PBE0-D3(BJ)/SMD//B3LYP-D4 predicts that the aqueous cleavage of the Sn-O bond of SnF3-OSi(OH)3 (a cluster model of a silicate of Sn) by H3PO4 (3 further explicit waters, etchant at 1 mol/L, a path on which the metal first binds the new group) (remark: this method missed its lab check; in ωB97M-V/SMD it lies below a neighboring minimum, so is no barrier from that side; includes the metal's uptake of water; the metal may hold too few waters; forms with a further bridge, which can be much lower, were left out) has a G$_{rel}$ of the 2nd TS (H transfer, 25 °C, reference: reactants at infinite separation) of -116.1 kJ mol⁻¹.